Compound	Space group	Theory	Onset of direct absorption at 1 per μm [eV]	Calculated onset above band gap [eV]	Onset of direct absorption at 10 per μm [eV]	Direct absorption at 589 nm [per μm]	Efficiency of an ideal solar cell 0.5 μm thick by direct absorption [%]
RbGd(SO₄)₂·H₂O	No. 14	r²SCAN shifted to the HSE06 gap	7.41	0.02	9.76	0.00	0.0
FeOF	No. 62	r²SCAN+U shifted to the HSE06 gap	4.10	0.13	4.16	0.00	0.0
α'-Sr₂SiO₄	No. 62	r²SCAN shifted to the HSE06 gap	6.74	0.50	7.47	0.00	0.0
Ba₂InO₃Br	No. 129	r²SCAN shifted to the HSE06 gap	3.85	0.59	4.54	0.00	0.1
Tl₃AcAs₂O₆	No. 164	r²SCAN shifted to the HSE06 gap	3.77	0.11	4.15	0.00	0.4
Na₂Yb(CO₃)₂F	No. 15	r²SCAN shifted to the HSE06 gap	4.15	0.00	4.15	0.00	0.0
TlCaO₂Cl	No. 11	r²SCAN shifted to the HSE06 gap	3.61	0.46	4.01	0.00	0.7
K2Al2Si3O10	Fdd2	r²SCAN shifted to the HSE06 gap	7.34	0.80	8.26	0.00	0.0